Simulation summary

We ran optB88-vdW//rev-vdW-DF2 on the reaction Ni(C2H5)Cl* + H* → NiCl* + C2H6* on Al-terminated NiAl(100) (remark: this method puts whole depositions too far uphill) and found that its reaction energy (each species adsorbed separately) is 0.48 eV.
We ran PBE0-D3(BJ) on r²SCAN+rVV10 geometries on the reaction Si-O + HCl → Si-Cl + H-O of one molecule with one Si-O bond in HfSiO4 (amorphous) (minimum over the sampled bonds of this type) (remark: the same calculation in r2SCAN+rVV10 missed its lab check on reaction energies; a learned potential made the glass; the search is unsure in glasses with a metal; the attacked bond doesn't fully break) and found that its reaction energy (from the free gas and the empty glass, negative if favourable) is -0.69 eV.
When the reaction Hf(MeCp)2* → Hf(MeCp)* + (MeCp)* on Hf/N-terminated HfN(100) is calculated with r²SCAN+rVV10//rev-vdW-DF2 (remark: this method puts whole depositions too far uphill), the reaction energy (each species adsorbed separately) is 0.11 eV.
We ran rev-vdW-DF2 on the reaction Si2Cl6* → 2 SiCl3* on Ni/Si-terminated NiSi(010) (axes b < a < c) (remark: not checked against measurements) and found that its reaction energy (each species adsorbed separately) is -1.65 eV.
When the dissociation step Mo(NH)(PF3)2(ad) → Mo(NH)(PF3)(ad) + PF3(ad) on β-Mo2N(001) with mixed Mo/N termination is calculated with r²SCAN+rVV10//rev-vdW-DF2 (remark: this method puts whole depositions too far uphill), the reaction energy (each species adsorbed separately) is -0.03 eV.
We ran r²SCAN+rVV10//rev-vdW-DF2 on CH3O(ads) → CH3(ads) + O(ads) on Al/Cu-terminated η2-CuAl(001) in the b < c < a axis setting (remark: not checked against measurements) and found that its reaction energy (each species adsorbed separately) is -0.85 eV.
When the reaction N-SiH(NMe2)2* + N → N-SiH(NMe2)(NMeCH2)* + NH (hydrogen abstraction by a radical; following N-H* + SiH(NMe2)3 → N-SiH(NMe2)2* + HNMe2; the grafted Si is bonded to one NH of the surface) on β-Si3N4(0001) surface with 6.0 NH2/nm² and 6.0 NH/nm² (1.50 nm² supercell) is calculated with HSE06-D3(BJ)//r²SCAN+rVV10 (remark: not checked against measurements), the reaction energy (from the separated reactants to the separated products) is 0.40 eV.
When the reaction Si2H6* + F* → SiH3SiH2* + HF* on Si-terminated PtSi(011) (axes b < a < c) precovered with 5.1 F per nm² (surface cell area 1.58 nm²) is calculated with rev-vdW-DF2 (remark: not checked against measurements; it may split as it lands; the surface itself rearranges), the reaction energy (each species adsorbed separately) is 0.54 eV.
When the surface reaction CHCHCO_ads → C2H2_ads + CO_ads over Ir(100) is calculated with optB88-vdW//rev-vdW-DF2 (remark: not checked against measurements), the reaction energy (each species adsorbed separately) is -1.53 eV.
We ran RPBE//r²SCAN+rVV10 on the etch step (*Ge)2(*GeI)GeI + I(g) → (*Ge)2GeI2 + *GeI• (I• breaking the Ge-Ge dimer bond) on Ge(100) 2×1 with both atoms of every dimer bearing one I (1.28 nm² surface cell) (remark: not checked against measurements; a ligand bridges two atoms, which the equation doesn't show; other bonds change too; the product isn't quite the equation's; without the halogen atom's spin-orbit coupling) and found that its reaction energy (from the separated reactants to the product) is 0.32 eV.
We ran optB88-vdW//rev-vdW-DF2 on the reaction Ru(tmm)(CO)* → Ru(tmm)* + CO* on Al/Ru-terminated RuAl(110) (tmm: trimethylenemethane) (remark: this method puts whole depositions too far uphill) and found that its reaction energy (each species adsorbed separately) is -0.20 eV.
When the reaction Ti(CH3CH(CH3)O)4* + H* → Ti(CH3CH(CH3)O)3* + CH3CH(CH3)OH* on Si/Ti-terminated C54-TiSi2(131) (axes a < b < c) is calculated with r²SCAN+rVV10//rev-vdW-DF2 (remark: this method puts whole depositions too far uphill), the reaction energy (each species adsorbed separately) is -0.76 eV.